crystal  space group  system  theory  remark  result
interstitial H near the interface of SiO2 on Si(001)  -  7.1 Å into the Si from interface 1, bonded to 2 Si at charge +1, bonded to 1 Si at charge -1  TASK  one site in one model; a metastable level in HSE06; its depth differs with its charge; the same calculation in HSE06 missed its lab check  defect level (0/-1) above E$_V$ of silicon 0.60 eV
bare Mo(110)  -  reaction [C4H9S]* + TaCl5 → Cl* + [C4H9S]TaCl4* at a full inhibitor layer of butanethiol (bound by BuSH → C4H9S* + ½ H2; 5.9 per nm²), less one molecule per cell,, 1.54 nm² cell  optB88-vdW//r²SCAN+rVV10  not checked against measurements; other bonds change too  ΔE$_r$ for forming the adsorbed products from the non-interacting reactants -1.75 eV
clean (110) facet of W  -  reaction [C3H8N]* + HfCp(NMe2)3 → NMe2* + [C3H8N]Hf(C5H5)(NMe2)2* (HfCp(NMe2)3 = (cyclopentadienyl)tris(dimethylamido)hafnium) at a full inhibitor layer of trimethylamine (bound by NMe3 → C3H8N* + ½ H2; 3.4 per nm²), supercell area of 1.48 nm²  rev-vdW-DF2//r²SCAN+rVV10  not checked against measurements; from a constrained structure, not a true saddle  ΔE$_{TS}$ (vs. separated reactants) 2.77 eV; E$_{TS}$ − E$_{IS}$, with the adsorbed state as initial state (IS) 3.40 eV
baddeleyite-type hafnium(IV) oxide  -  silicon–carbon defect pair (Si$_\text{Hf}$–C$_\text{O}$), +3 charge state, spin-1/2, at the O site with 3 Hf neighbors at an average distance of 2.08 Å, near-C1 symmetry  HSE06  -  integrated spin density summed over all C sites 0.57 electrons; integrated spin density summed over all Hf sites 0.11 electrons; integrated spin density summed over all O sites 0.30 electrons; integrated spin density summed over all Si sites 0.03 electrons
the gas-phase reaction [LiBr]2 → 2 LiBr  -  -  a collision-limit estimate on ωB97M(2)//PBE0-D3(BJ)  not checked against measurements  upper bound on log10(k∞/s⁻¹) at 200 °C -5.6; upper bound on log10(k∞/s⁻¹) at 300 °C -1.8; upper bound on log10(k∞/s⁻¹) at 400 °C 0.9
a-InGaZnO$_4$ obtained at a quenching rate of 270 K ps⁻¹  -  O atom (bonded to 1 In and 2 Zn; to 1 In and 3 Zn without the defect; 2.76 Å from the defect) at an O vacancy (charge +2; the missing O was bonded to 1 In, 1 Ga and 1 Zn; nearest metals Zn at 2.0 Å, In at 2.3 Å, Ga at 2.5 Å, Zn at 3.1 Å and In at 3.3 Å)  r2SCAN  such values missed their lab check; a learned potential made the glass; the sign means little, as η is near 1  oxygen-17 quadrupolar coupling C_Q -5.39 MHz; η$_Q$ 1
bare Cu(111) versus amorphous HfO2 with 6.7 OH per nm²  -  initial uptake of HfI4 with no inhibitor, precursor at 10 Pa  transition-state theory on r²SCAN+rVV10 (no better than guessing on published processes)  this method missed its lab check on sticking probabilities; first steps on ideal surfaces, not a film's selectivity; one patch of a glass that a learned potential made; this approach missed its lab check on selectivity; uptake on Cu(111) may be too high; uptake on HfO2 may be too high  log10 of the uptake rate ratio of Cu(111) to HfO$_2$ at 150 °C 0.0; log10 of the uptake rate ratio of Cu(111) to HfO$_2$ at 250 °C 0.0; log10 of the uptake rate ratio of Cu(111) to HfO$_2$ at 350 °C 0.0
Si–O bond cleavage in SiF$_3$-OSiH$_3$ (a cluster model of SiO$_2$) by HF in aqueous solution  -  associative pathway, 3 additional explicit waters, etchant concentration 1 mol/L  ωB97M-V/SMD//B3LYP-D4  this method missed its lab check  electronic energy of the reactant complex relative to the isolated reactants -26.2 kJ/mol; TS1 electronic energy relative to infinitely separated reactants (Si-F bond forming, 2 H transfers) -21.3 kJ/mol; first-intermediate (adduct) electronic energy relative to the free reactants -61.4 kJ/mol; electronic energy of the second transition state relative to the separated reactants (Si-O forms and H transfer) -42.2 kJ/mol; electronic energy change on forming the second intermediate (an adduct) from the isolated reactants -59.2 kJ/mol; relative electronic energy of TS3 (H transfer, separated reactants set to zero) -58.1 kJ/mol
TiN(100) surface carrying 11.2 adsorbed bromine atoms per nm², with no adsorbates beforehand  -  removal of one surface atom as TiBr3(g), cell area 0.71 nm²  RPBE//r²SCAN+rVV10  not checked against measurements; a rebuilt layer, which a real surface needn't reach; an upper bound  minimum removal energy over the sites sampled, any ligands coming from the surface 0.82 eV
hydroxylated MgO(111), with 13.1 bridging OH per nm², after adsorbing 2.2 HF per nm²  -  0.92 nm² cell  r²SCAN+rVV10  a rebuilt layer, which a real surface needn't reach; from a provisional projection  mean ICOHP in the starting surface of the magnesium–oxygen back bonds that remain intact, surface Mg subsequently bonded to 1 added F -1.42 eV; final-state average ICOHP of the unbroken back bonds to O of surface Mg atoms having 1 added F neighbours -1.44 eV
the gas-phase dissociative electron attachment e⁻ + NHMe → CH3⁻ + NH  -  parent molecule: methylaminyl radical  PBE0-D3(BJ)//ωB97X-D3(BJ)  not checked against measurements  thermodynamic threshold energy at 0 K 3.43 eV
bare Ru(0001)  -  reaction Hf(MeCp)2Me(OMe) → C14H19HfO* + H* (by C-H scission; Hf(MeCp)2Me(OMe) = methoxo(methyl)bis(methylcyclopentadienyl)hafnium) at a full inhibitor layer of acetylacetone (enol) (bound by Hacac → C5H7O2* + ½ H2; 2.5 per nm²), less one molecule per cell,, 1.57 nm² cell  optB88-vdW//r²SCAN+rVV10  not checked against measurements  ΔE$_{TS}$ (vs. separated reactants) 0.01 eV; E$_{TS}$ − E$_{IS}$, with the adsorbed state as initial state (IS) 1.27 eV; shift of the transition-state energy by the inhibitor, inhibited less uninhibited surface, each at its best site 1.58 eV; ΔE$_r$ for forming the adsorbed products from the non-interacting reactants -0.54 eV
the aqueous cleavage of the In-N bond of In(OH)2(H2O)-NHIn(OH)2(H2O) (a cluster model of InN) by HF  -  3 further explicit waters, etchant at 1 mol/L, a path on which the metal first binds the new group  r²SCAN-D4/SMD//B3LYP-D4  this method missed its lab check; includes the metal's uptake of water; the metal may hold too few waters; forms with a further bridge, which can be much lower, were left out  Gibbs free energy of association of the separated reactants into the reactant complex at 25 °C -62.4 kJ/mol; Gibbs energy of activation Δ‡G for TS1 measured from the isolated reactants (formation of the In-F bond, 25 °C) -43.0 kJ/mol; ΔG(separated reactants → intermediate) at 25 °C, with the bond still intact and a new ligand other than water on the metal -71.5 kJ/mol; G(TS2) − G(separated reactants) for In–N bond breaking with H transfer at 25 °C 1.6 kJ/mol; Gibbs free energy change from the separated reactants to the product complex at 25 °C -66.9 kJ/mol
monoclinic gallium sesquioxide  -  arsenic-on-oxygen substitution (As$_\text{O}$), charge 0, spin 1/2, on the O site with 3 Ga at a mean 1.91 Å, about Cs symmetry, nucleus: Ga with 4 O at 1.84 to 1.87 Å, 3.02 Å from the atom with the most spin, mean of 2 alike  PBEsol on HSE06 geometries  this charge is never the stable one; the isotropic part lacks core polarization  A$_{iso}$(⁶⁹Ga) -17.1 MHz; Ga-69 dipolar hyperfine constant A$_{dip}$ (A∥ = A$_{iso}$ + 2A_dip) 1.88 MHz
amorphous In-Zn oxide (In:Zn = 1:2)  -  In atom (neighbours O at 2.05, 2.11, 2.15, 2.17 and 2.21 Å; nearest metal Zn at 2.99 Å; 2.37 Å from the defect) at an O vacancy (charge +2; the missing O was bonded to 3 In and 2 Zn; nearest metals Zn at 2.2 Å, In at 2.4 Å, In at 2.4 Å, Zn at 2.4 Å and In at 2.6 Å)  HSE06 on r²SCAN geometries  such values missed their lab check, which had only other elements; a learned potential made the glass; the sign means little, as η is near 1  C_Q(¹¹⁵In) 242 MHz; η$_Q$ 1
CH3NC(CH2)N adsorbed on Al-terminated RuAl(100)  -  -  r²SCAN+rVV10//rev-vdW-DF2  the same calculation in rev-vdW-DF2 missed its lab check  formation energy w.r.t. CH$_4$(g) + NH$_3$(g) + H$_2$(g) 2.50 eV
NiAs-type BiRh  P6$_3$/mmc, no. 194  relaxed using the r2SCAN functional  r²SCAN + spin-orbit coupling  the lattice has imaginary phonons at 295 K in one or more functionals  ballistic conductance per unit area across the (0001) plane 0.684 ×10¹⁵ S/m²; ballistic conductance per unit area across the (10$\bar{1}$0) plane 0.804 ×10¹⁵ S/m²; ballistic conductance per unit area across the (11$\bar{2}$0) plane 0.794 ×10¹⁵ S/m²; ballistic conductance per unit area across the (10$\bar{1}$1) plane 0.757 ×10¹⁵ S/m²
gas-phase reaction Fe(C6H6)(dmbd) → Fe(dmbd) + C6H6  -  dmbd: 2,3-dimethylbutadiene  r²SCAN-D4//PBE0-D3(BJ)  not checked against measurements  DH_298 (bond dissociation enthalpy) 241.5 kJ/mol
gas-phase electron-impact dissociative ionization SeCl$_3$ + e⁻ → Cl⁺ + SeCl$_2$ + 2e⁻  -  -  CCSD(T)//ωB97X-D3(BJ)  not checked against measurements  thermodynamic threshold energy at 0 K 13.85 eV
a-In–Ga–Zn–O with cation ratio In:Ga:Zn = 10:1:1  -  O atom (bonded to 3 In; 3.68 Å from the defect) at an O vacancy (charge 0; the missing O was bonded to 3 In; nearest metals In at 2.0 Å, In at 2.1 Å, In at 2.3 Å, In at 2.9 Å and Zn at 3.2 Å)  r2SCAN  not checked against measurements; a learned potential made the glass; it may ionize in a larger cell; with the core hole its sign may differ  ΔE$_B$(O 1s, initial state) with respect to the pristine-film O average -0.13 eV; change in the atom's initial-state O 1s binding energy on introducing the defect -0.01 eV
α-cristobalite SiO2(101) with 4.9 single silanols per nm²  -  surface O atom (bonded to Si, and to Zn of the adsorbate; 0.3 Å below the adsorbate-free surface's top heavy atom) beside the adsorbed product of the step Zn-O-H* + HfCl4 → Zn-O-HfCl3* + HCl (earlier: ZnMe2 binds at O-H and loses Me as CH4, then H2O replaces the grafted group's Me with OH, releasing CH4), coverage 0.61 per nm²  HSE06 ΔSCF on r²SCAN+rVV10 geometries  its lab check passed, but had no case like this; the product may have lower forms  O 1s XPS binding energy referred to the vacuum level of the surface before adsorption and calibrated to a single measured peak 536.40 eV; O 1s binding energy shift relative to the substrate peak -1.55 eV
surface dissociation step C$_2$H$_4$* + * → CH$_2$CH* + H* on Co/Si-terminated CoSi(100)  -  -  RPBE//rev-vdW-DF2  -  E$_{TS}$ − E$_{IS}$, with the adsorbed reactant as initial state 1.17 eV; transition-state energy referenced to the vapour-phase reactant 0.48 eV
Cu$_2$O(100) surface bearing 5.6 bridging OH groups per nm², representing the native oxide of copper  -  reaction HfCp2Me2 → Hf(C5H5)2Me* + Me* (with one of the surface's OH pulled off it and onto the Hf in the product's settled form, so that the unit has no bond to the surface; HfCp2Me2 = bis(cyclopentadienyl)dimethylhafnium), supercell area of 1.43 nm²  rev-vdW-DF2//r²SCAN+rVV10  not checked against measurements; a product has no bond to the surface, and might desorb  annealed-surface reaction energy, separated reactants to adsorbed products -1.65 eV
wurtzite AlN  P63mc  As on Al's site, neutral, 1e20 defects/cm³, averaged over directions  PBEsol (partly with r²SCAN force constants) + T-matrix and Boltzmann transport  the same calculation in r2SCAN missed its lab check  κ$_L$ (300 K, boundary MFP 20 nm) 26.2 W/m·K; κ$_L$ (300 K, boundary MFP 100 nm) 49.9 W/m·K; κ$_L$ (300 K, boundary MFP 1000 nm) 72.0 W/m·K